- FeCo4Al5 (space group #123): DFT-r2SCAN net moment 0.00 μB/atom
- NbCrNi (space group Amm2): DFT-r2SCAN net moment 0.17 μB/atom
- Co2In9 (space group #14): DFT-r2SCAN net moment 0.00 μB/atom
- Ca2CuWO6 (space group #14): r2SCAN+U net moment 0.00 μB/atom
- Cu2ZnO4 (space group #57): DFT-r2SCAN net moment 0.00 μB/atom
- Mo2CoNi (space group #47): DFT-r2SCAN net moment 0.00 μB/atom
- Na2MnGaF7 (space group P3121): r2SCAN+U net moment 0.00 μB/atom
- Ca2Co17 (space group #166): DFT-r2SCAN net moment 1.59 μB/atom
- LaNiHf2N4 (space group #63): DFT-r2SCAN net moment 0.12 μB/atom
- Ra2MnAs2 (space group #72): r2SCAN+rVV10 net moment 0.00 μB/atom
- NbNiZn2 (space group #139): DFT-r2SCAN net moment 0.17 μB/atom
- Na2PbCuF6 (space group #14): r2SCAN+U net moment 0.00 μB/atom
- Ce2USe5 (space group #62): r2SCAN+rVV10 net moment 0.50 μB/atom
- ZnMoF5 (space group #14): r2SCAN+U net moment 0.43 μB/atom
- Li4Sc3PuS8 (space group #166): DFT-r2SCAN net moment 0.31 μB/atom
- Eu5O4(SeO3)2Cl3 (space group #12): DFT-r2SCAN net moment 1.50 μB/atom
- Y2Co12B7 (space group P-6): DFT-r2SCAN net moment 0.10 μB/atom
- Y2AlSi (space group #11): DFT-r2SCAN net moment 0.00 μB/atom
- K2Cr2VS6 (space group #12): DFT-r2SCAN net moment 0.64 μB/atom
- V2O3 (space group #2): r2SCAN+U net moment 0.00 μB/atom
- Ba8SrIn4N (space group #87): DFT-r2SCAN net moment 0.00 μB/atom
- GaV2Cl6 (space group C2/m): r2SCAN+U+rVV10 net moment 0.00 μB/atom
- K3Ba2UTe6 (space group #12): r2SCAN+rVV10 net moment 0.00 μB/atom
- CuMnPtO6 (space group P-31c): DFT-r2SCAN net moment 0.33 μB/atom